Simulation summary

Formula	Symmetry	System	Theory	Specific surface energy [J/m2]
A15 Mo3Al	Pm-3n	(1 1 0) facet, top layer a half layer of Al, then Mo	r²SCAN	3.03